1. rhombohedral IrTa3Zr2 in R-3m: rev-vdW-DF2 calculated band gap 0.00 eV